Computed values

At the r2SCAN+rVV10 level, wz-AlN with a cation-site Sc concentration of 41.7% ((0001) film at +2% biaxial strain, one quasi-random Al28Sc20N48 cell) shows a mean Bader charge of Al of 2.49 e, a mean Bader charge of Sc of 1.89 e and a mean Bader charge of N of -2.24 e.